Calculated properties

Crystal & System & Method & Remark & Distance from the moved O to the nearest Al after relaxation [angstrom] \\
\hline
a shorted capacitor of polar (Pca21) ZrO2 (001) between RhAl(110) electrodes & 8 cation planes thick, CsCl-type RhAl strained to fit the film, abrupt single-domain model, polarization counted from cubic fluorite, polarized from bottom to top, with one O moved from the film's outermost layer into the electrode at the top interface, one per 80 Å², neutral cell & r2SCAN+rVV10 & not checked against measurements; an electrode reconstructed; the defect may be spread over several sites & 1.83 \\